Calculated properties

| Compound | Symmetry | System | Theory | Result |
|---|---|---|---|---|
| hexagonal TaN | No. 189 | H bound to the N vacancy, 5 Ta and 2 N around the hydrogen atom | r²SCAN | shortest H-Ta interatomic distance 1.94 angstrom; shortest H-N interatomic distance 2.49 angstrom; distance from H to the nearest ideal N lattice site (vacant) 0.36 angstrom |
| trigonal Ta2C | No. 164 | H bound to the Ta vacancy, H coordinated by 3 Ta | r²SCAN | shortest H-Ta interatomic distance 2.02 angstrom; distance from H to the nearest ideal Ta lattice site (vacant) 1.52 angstrom |